Tl2CrUSe4 (P2/m)
functional: DFT-HSE06
calculated VBM–CBM gap: 0.00 eV

CsCaYCl6 (P312)
functional: DFT-HSE06
calculated VBM–CBM gap: 6.90 eV

CeGaTe2 (P21/m)
functional: DFT-HSE06
calculated VBM–CBM gap: 1.53 eV

Ti₂Si₂O₇ (C2/m)
functional: DFT-HSE06
calculated VBM–CBM gap: 3.16 eV

RbAg(HF₂)₂ (I222)
functional: DFT-r2SCAN
calculated VBM–CBM gap: 3.17 eV

CsSrAlSe₃ (Cmcm)
functional: DFT-HSE06
calculated VBM–CBM gap: 2.64 eV

RaTa₂O₆ (Pbam)
functional: DFT-HSE06
calculated VBM–CBM gap: 4.31 eV

CsHgAmSe₃ (Cmcm)
functional: r2SCAN+rVV10
calculated VBM–CBM gap: 0.00 eV